Calculated properties

Calculations on ZrO2 [P4/n] with r²SCAN shifted to the HSE06 gap yield a photon energy hν at the 1 per micron onset of direct absorption of 5.35 eV, a calculated E_onset − E_g of 0.33 eV, a photon energy hν at the 10 per micron onset of direct absorption of 5.78 eV, a direct optical absorption coefficient α at λ = 589 nm of 0.00 per μm and a theoretical maximum power conversion efficiency of a 0.5 μm thick solar cell from direct absorption of 0.0 %.
Calculations on K2PtRh2O6 [C2/m] with r²SCAN shifted to the HSE06 gap yield a photon energy hν at the 1 per micron onset of direct absorption of 3.41 eV, a calculated E_onset − E_g of 0.23 eV, a photon energy hν at the 10 per micron onset of direct absorption of 3.51 eV, a direct optical absorption coefficient α at λ = 589 nm of 0.00 per μm and a theoretical maximum power conversion efficiency of a 0.5 μm thick solar cell from direct absorption of 1.5 %.
Calculations on KTl2CeCl6 [P2_1/c] with r²SCAN+U shifted to the HSE06 gap yield a photon energy hν at the 1 per micron onset of direct absorption of 5.96 eV, a calculated E_onset − E_g of 1.30 eV, a photon energy hν at the 10 per micron onset of direct absorption of 7.50 eV, a direct optical absorption coefficient α at λ = 589 nm of 0.00 per μm and a theoretical maximum power conversion efficiency of a 0.5 μm thick solar cell from direct absorption of 0.0 %.
Calculations on columbite NiNb2O6 with r²SCAN+U shifted to the HSE06 gap yield a photon energy hν at the 1 per micron onset of direct absorption of 4.54 eV, a calculated E_onset − E_g of 0.39 eV, a photon energy hν at the 10 per micron onset of direct absorption of 4.67 eV, a direct optical absorption coefficient α at λ = 589 nm of 0.00 per μm and a theoretical maximum power conversion efficiency of a 0.5 μm thick solar cell from direct absorption of 0.0 %.